First-principles data

1. monoclinic ZrO2 [P21/c], C on O's site next to Hf on Zr's site, charge +3, spin 1/2, on the O site with 3 Zr at a mean 2.09 Å, about C1 symmetry, nucleus: Zr with 6 O at 2.06 to 2.21 Å and 1 C at 2.33 Å, 2.33 Å from the atom with the most spin: DD-PBE0 on HSE06 geometries (remark: the isotropic part lacks core polarization) axial ⁹¹Zr hyperfine coupling b (A∥ = a + 2b) -11.9 MHz
2. ordered Hf0.5Zr0.5O2 [Pc], defect pair of La substituting for Zr and W substituting for Hf (La_Zr–W_Hf), polar orthorhombic phase, Hf and Zr in alternate (001) planes, charge -3, spin 1, about C1 symmetry, nucleus: Zr with 7 O at 2.06 to 2.22 Å, 3.46 Å from the atom with the most spin: DD-PBE0 on HSE06 geometries (remark: hardly checked against measurements for such a metal; the isotropic part lacks core polarization) axial ⁹¹Zr hyperfine coupling b (A∥ = a + 2b) -0.46 MHz